Calculated properties

r2SCAN run on MnAu5 (Amm2) finished: DOS within ~0.4 eV of E_F = 0.320 states/eV per atom, largest local magnetic moment (spin contribution) = 4.458 Bohr magnetons
rSCAN run on Ta2RuAl3 (P6_3/mmc) finished: DOS within ~0.4 eV of E_F = 0.608 states/eV per atom
WC run on K2Pd2CoS4 (Fmmm), no spin finished: DOS within ~0.4 eV of E_F = 0.582 states/eV per atom
r2SCAN run on CaYCo (Cmcm), ferromagnetic (100) planes stacked antiferromagnetically finished: DOS within ~0.4 eV of E_F = 0.831 states/eV per atom, largest local magnetic moment (spin contribution) = 1.389 Bohr magnetons, energy relative to the ferromagnetically initialized state = 0.45 meV per Co atom
HSE06 run on NbPdSi (Pnma), +2% [100] uniaxial strain, lateral dimensions fixed finished: DOS within ~0.4 eV of E_F = 0.420 states/eV per atom, E(ε) − E(0) = 5.388 meV per atom, uniaxial tensile stress (negative in compression) = 5.665 GPa
r2SCAN run on α-CV2 finished: DOS within ~0.4 eV of E_F = 0.586 states/eV per atom
PBEsol run on InPtSi (Pnma) finished: DOS within ~0.4 eV of E_F = 0.297 states/eV per atom
PBEsol run on BaMnNiAs2 (I-4m2), spins 120° spiral finished: DOS within ~0.4 eV of E_F = 0.785 states/eV per atom, largest local magnetic moment (spin contribution) = 2.702 Bohr magnetons
r2SCAN run on CaY3Al8 (R3m) finished: DOS within ~0.4 eV of E_F = 0.497 states/eV per atom
WC run on Cu3ZnAl2 (Imma), biaxially strained by -3.6% in the (001) plane finished: DOS within ~0.4 eV of E_F = 0.184 states/eV per atom
HSE06 run on Co2PdSe4 (P-1), P-1 ordering finished: DOS within ~0.4 eV of E_F = 0.327 states/eV per atom
r2SCAN run on Mn3P (I-4) finished: DOS within ~0.4 eV of E_F = 0.582 states/eV per atom, spin polarization P close to the Fermi level = -19.60 %, largest local magnetic moment (spin contribution) = 3.426 Bohr magnetons
r2SCAN run on Sc3Ag2Cu (P-3m1) finished: DOS within ~0.4 eV of E_F = 0.789 states/eV per atom, Hill shear modulus = 34.55 GPa, Hill-averaged Young's modulus = 91.99 GPa, c11 = 143.2 GPa, c12 = 69.97 GPa, c13 = 59.51 GPa
LDA run on Tl-2212 (Ba2CaCu2Tl2O8), at 16 GPa finished: DOS within ~0.4 eV of E_F = 0.154 states/eV per atom
GAM run on Mg2ScNi9 (R-3m) finished: DOS within ~0.4 eV of E_F = 1.029 states/eV per atom, spin polarization P close to the Fermi level = -40.59 %, largest local magnetic moment (spin contribution) = 0.372 Bohr magnetons
PBEsol run on CrPt9Ag2 (P4/mmm), ferromagnetic (110) planes stacked antiferromagnetically finished: DOS within ~0.4 eV of E_F = 1.007 states/eV per atom, largest local magnetic moment (spin contribution) = 2.510 Bohr magnetons
rVV10 run on MoWZr2S8 (P3m1) finished: DOS within ~0.4 eV of E_F = 0.245 states/eV per atom
HSE06 run on Ta7Pd6 (R-3m), keeping the Ta7Ni6 lattice finished: DOS within ~0.4 eV of E_F = 0.610 states/eV per atom
PBEsol run on PtPd2Cu9 (I4/mmm), I4/mmm ordering, 67% unlike pairs finished: DOS within ~0.4 eV of E_F = 0.404 states/eV per atom, configurational energy (P4/mmm ordering taken as zero) = -2.586 meV per atom
rVV10 run on Ca2LaAg2Al7 (R-3m) finished: DOS within ~0.4 eV of E_F = 0.415 states/eV per atom
rev-vdW-DF2 run on Sn4S2Se5Te (P3m1) finished: DOS within ~0.4 eV of E_F = 0.208 states/eV per atom
OFR2 run on Y5Zn3 (P6_3/mcm) finished: DOS within ~0.4 eV of E_F = 1.387 states/eV per atom
PBEsol run on Ir8Li3MgGe4 (I4/mmm) finished: DOS within ~0.4 eV of E_F = 0.239 states/eV per atom, Hill shear modulus = 93.02 GPa, Hill-averaged Young's modulus = 240.5 GPa, c11 = 352.0 GPa, c12 = 149.5 GPa, c13 = 110.7 GPa
PBEsol run on La6GeTe3S2 (C2/m), [010] axis strained uniaxially by +2.4% finished: DOS within ~0.4 eV of E_F = 0.488 states/eV per atom, E(ε) − E(0) = 3.442 meV per atom, uniaxial tensile stress (negative in compression) = 1.531 GPa